Simulation summary

With r2SCAN, we obtain for the strontium palladium oxide SrPdO2 [No. 63] (remark: elastically unstable) an elastic modulus c44 of 22.5 GPa, an elastic modulus c55 of -45.0 GPa and an elastic modulus c66 of 46.5 GPa.